Within HSE06 hybrid DFT, a fluorine–sulfur defect pair (FO–SO) in low quartz (silicon dioxide) (M_tot = 1 μ_B at q = 0, M_tot = 0 μ_B at q = -1, metastable state at q = 0) (remark: it has rearranged away from the named sites; one charge is never the lowest (negative U); one vibration describes it poorly; such values missed their lab check) is found to have a HR factor, q = 0, starting at the q = -1 geometry of 77, an energy of the effective phonon mode at charge 0, 1D configuration coordinate for the 0/-1 transition of 20 meV, a HR factor, q = -1, starting at the q = 0 geometry of 99, an energy of the effective phonon mode at charge -1, 1D configuration coordinate for the 0/-1 transition of 31 meV and a PL FWHM (0 K, hole capture, initial charge -1) of 0.51 eV.